First-principles data

Formula & Symmetry & Case & Method & Remark & Result \\
\hline
ordered Zr$_{2}$Al$_{0.5}$In$_{0.5}$ & #38 & - & AM05 & - & mean density of states in a window of roughly ±0.4 eV centred on E$_{F}$ 0.981 states/eV per atom \\
(11$\bar{2}$0)-oriented CdHgMg$_{2}$Se$_{4}$ surface & #156 & 8.6 Å film & DFT-r2SCAN & - & ionisation energy 6.03 eV \\
Co$_{12}$Mn$_{2}$MoV & #44 & - & MACE-MPA-0 (machine-learned potential) & - & formation energy from the elements -0.01 eV per atom \\
As$_{4}$Ga$_{8}$PSb$_{3}$ & #8 & neutral $\mathrm{V_{Sb}}$ defect (site 3 of 3), 32-atom cell, from the pure elements & DFT (LDA) & doubtful: it includes the strain energy of another functional's geometry & formation energy E$_{f}$ 2.79 eV \\
MoSb$_{4}$V & #8 & $\mathrm{Re_{Mo}}$ defect, 1 in 6 & DFT-r2SCAN & - & unit-cell edge length a 10.04 Å; cell parameter along the b axis 3.621 Å; c-axis lattice parameter 8.098 Å; mean distance between the dopant and its 9 nearest neighbours 2.863 Å; per-atom volume change ΔV/V$_{0}$ -0.279 % \\
BaCuSe2 & - & (001) film, about 9 Å thick (on the ordered crystal's own axes), with Te for the outermost Se & TM & - & mean density of states in a window of roughly ±0.2 eV centred on E$_{F}$ 0.431 states/eV per atom \\
H$_{6}$RhY & #166 & $\mathrm{Sr_{Y}}$ defect, 1 in 8 & DFT-r2SCAN & - & substitution energy 1.86 eV \\
(110)-oriented half-Heusler RhSbTh surface & - & 9.4 Å film & DFT-PBEsol & - & computed min. direct gap 0.368 eV \\
Hf8C4N3 & C2/m & Zr substituting for Hf (next to 4 C and 1 N), 1 in 16 & DFT-PBEsol & - & mean density of states in a window of roughly ±0.4 eV centred on E$_{F}$ 0.245 states/eV per atom \\
AsK$_{2}$PSi & #46 & - & DFT-r2SCAN & - & compression modulus 25 GPa \\
As$_{2}$RhSi$_{3}$ & #1 & $\mathrm{Ni_{Rh}}$ defect (site 1 of 2), 1 in 6 & DFT-r2SCAN & - & unit-cell edge length a 5.200 Å; cell parameter along the b axis 5.674 Å; c-axis lattice parameter 7.796 Å; mean distance between the dopant and its 6 nearest neighbours 2.394 Å; per-atom volume change ΔV/V$_{0}$ -0.498 % \\
Y3Ag3Ga8 & C2/m & - & AM05 & - & mean density of states in a window of roughly ±0.4 eV centred on E$_{F}$ 0.289 states/eV per atom \\